With DFT-PBE, we obtain for GeZrO4 (P21/c) an electron band mass of 0.50 m_0.